Computed values

Ga4AlN3P2 (11-20) surface [R3m], 6.8 Å slab by GGA-PBEsol → theoretical minimum direct band gap 1.267 eV